Simulation summary

crystal & space group & system & theory & result \\
\hline
ZrTiMo$_4$N$_6$ & P$\bar{3}$m1 & +1.5% (0001) biaxial strain & DFT-PBEsol & unit cell dimension a 2.907 Å; unit-cell parameter c 16.87 Å; density ρ 8.163 g/cm3; average nearest-neighbour interatomic distance 2.169 Å; minimum first-shell distance around Ti 2.136 Å; longest Ti–X distance (X = first-shell neighbor) 2.136 Å \\
2H-CaGe$_2$ & - & (0001) plane strained biaxially by +3%, remaining dimensions unchanged & DFT-PBEsol & mean density of states in a window of roughly ±0.2 eV centred on E$_F$ 0.138 states/eV per atom; elastic strain energy 16.84 meV per atom; average in-plane normal stress (+ tensile, − compressive) 3.759 GPa \\
ZrTi$_3$Si$_4$ & Pmmm & +1% [100] uniaxial strain & SevenNet-l3i5 (machine-learned potential) & volume per atom 16 Å³/atom \\
Ta4NbMoC2N4 & P3m1 & - & MACE-MPA-0 (machine-learned potential) & elastic modulus C$_{44}$ 63.88 GPa \\
Ba$_2$AgSb & Fm$\bar{3}$m & -1.5% (001) biaxial strain & DFT-PBEsol & volume per atom 34 Å³/atom \\
Sn5Ge3 & P-43m & - & GFN1-xTB (tight binding) & volume per atom 30 Å³/atom \\
GeSi$_2$C$_2$Sn & P3m1 & - & rev-vdW-DF2 & ΔH$_f$ 0.1 eV atom⁻¹ \\
ZrW2TiSi4 & Pmm2 & +1% biaxial strain in the (100) plane & DFT (LDA) & longest Zr–X distance (X = first-shell neighbor) 2.981 Å; lattice strain perpendicular to the (100) planes -0.948 % \\